Computed values

Compound, Symmetry, Functional, Computed band-gap energy (incl. SOC) [eV], Density [g/cm^3], Energy above the lowest-energy combination of other phases [meV per atom]
ordered SrHg₀.₈₇₅Zn₀.₁₂₅S₂, P1̄, HSEsol, 3.16, 4.69, 87